Computed values

Mo2ReS4Se2 in Cm / r2SCAN+D3(BJ) / smallest first-neighbour distance of selenium: 2.528 angstrom / distance from Se to its farthest first-shell neighbor: 2.531 angstrom
Ag<sub>2</sub>SbGaSe<sub>4</sub> in No. 40 / MVS / hole effective mass m<sub>h</sub>* harmonically averaged over directions: 0.488 m_0